Computed values

Compound  Symmetry  Theory  Result
IrCo4Ag3  P3m1  TASK  total magnetic moment per atom 1.02 μ_B/atom
Rb2AgAuH6  I4/mmm  LDA  me* 0.35 mₑ